Computed values

tetragonal intermetallic HfVGa (space group P4/nmm, tetragonal)
functional: DFT (r2SCAN)
remark: metallic, and in good metals electrons carry most of the heat
ratio of bulk modulus to shear modulus: 2.32
longitudinal speed of sound: 4.59 km/s
transverse acoustic velocity: 2.40 km/s
mean sound speed: 2.69 km/s
Debye characteristic temperature: 312 K
κ_min: 0.80 W m-1 K-1

tetragonal intermetallic MgPd6In (space group I4mm, tetragonal)
functional: DFT (r2SCAN)
remark: metallic, and in good metals electrons carry most of the heat
ratio of bulk modulus to shear modulus: 3.33
longitudinal speed of sound: 4.53 km/s
transverse acoustic velocity: 2.10 km/s
mean sound speed: 2.36 km/s
Debye characteristic temperature: 282 K
κ_min: 0.78 W m-1 K-1

monoclinic intermetallic Co2In3 (space group C2/m, monoclinic)
functional: DFT (r2SCAN)
remark: metallic, and in good metals electrons carry most of the heat
ratio of bulk modulus to shear modulus: 1.92
longitudinal speed of sound: 4.17 km/s
transverse acoustic velocity: 2.31 km/s
mean sound speed: 2.57 km/s
Debye characteristic temperature: 291 K
κ_min: 0.70 W m-1 K-1

LaNiP2 (space group I-4m2)
functional: DFT (r2SCAN)
remark: metallic, and in good metals electrons carry most of the heat
ratio of bulk modulus to shear modulus: 1.59
longitudinal speed of sound: 5.96 km/s
transverse acoustic velocity: 3.48 km/s
mean sound speed: 3.86 km/s
Debye characteristic temperature: 435 K
κ_min: 1.0 W m-1 K-1

monoclinic BiLaCaSrO6 (space group Pc, monoclinic)
functional: DFT (r2SCAN)
ratio of bulk modulus to shear modulus: 2.09
longitudinal speed of sound: 5.53 km/s
transverse acoustic velocity: 2.99 km/s
mean sound speed: 3.34 km/s
Debye characteristic temperature: 404 K
κ_min: 1.1 W m-1 K-1

tetragonal intermetallic BaMgPd (space group P4/nmm, tetragonal)
functional: DFT (r2SCAN)
remark: metallic, and in good metals electrons carry most of the heat
ratio of bulk modulus to shear modulus: 1.76
longitudinal speed of sound: 2.86 km/s
transverse acoustic velocity: 1.63 km/s
mean sound speed: 1.81 km/s
Debye characteristic temperature: 176 K
κ_min: 0.36 W m-1 K-1

tetragonal calcium iron iridium silicide CaFeIrSi2 (space group I-4m2, tetragonal)
functional: DFT (r2SCAN)
remark: metallic, and in good metals electrons carry most of the heat
ratio of bulk modulus to shear modulus: 1.77
longitudinal speed of sound: 5.53 km/s
transverse acoustic velocity: 3.14 km/s
mean sound speed: 3.49 km/s
Debye characteristic temperature: 411 K
κ_min: 1.0 W m-1 K-1

tetragonal terbium silver telluride TbAgTe2 (space group P-42_1m, tetragonal)
functional: r2SCAN+rVV10
ratio of bulk modulus to shear modulus: 2.03
longitudinal speed of sound: 3.26 km/s
transverse acoustic velocity: 1.78 km/s
mean sound speed: 1.98 km/s
Debye characteristic temperature: 191 K
κ_min: 0.40 W m-1 K-1

orthorhombic intermetallic Hf3Mn2Co (space group Pmmm, orthorhombic)
functional: DFT (r2SCAN)
remark: metallic, and in good metals electrons carry most of the heat
ratio of bulk modulus to shear modulus: 1.84
longitudinal speed of sound: 4.33 km/s
transverse acoustic velocity: 2.43 km/s
mean sound speed: 2.71 km/s
Debye characteristic temperature: 318 K
κ_min: 0.80 W m-1 K-1

triclinic VPO4F (space group P-1, triclinic)
functional: r2SCAN+U
ratio of bulk modulus to shear modulus: 1.53
longitudinal speed of sound: 6.28 km/s
transverse acoustic velocity: 3.72 km/s
mean sound speed: 4.12 km/s
Debye characteristic temperature: 537 K
κ_min: 1.5 W m-1 K-1

cubic intermetallic ScTaAl4 (space group F-43m, cubic)
functional: DFT (r2SCAN)
remark: metallic, and in good metals electrons carry most of the heat
ratio of bulk modulus to shear modulus: 1.22
longitudinal speed of sound: 6.90 km/s
transverse acoustic velocity: 4.32 km/s
mean sound speed: 4.76 km/s
Debye characteristic temperature: 556 K
κ_min: 1.3 W m-1 K-1

monoclinic sodium iron sulfide Na3FeS3 (space group P2_1/c, monoclinic)
functional: DFT (r2SCAN)
ratio of bulk modulus to shear modulus: 2.15
longitudinal speed of sound: 4.44 km/s
transverse acoustic velocity: 2.38 km/s
mean sound speed: 2.66 km/s
Debye characteristic temperature: 283 K
κ_min: 0.66 W m-1 K-1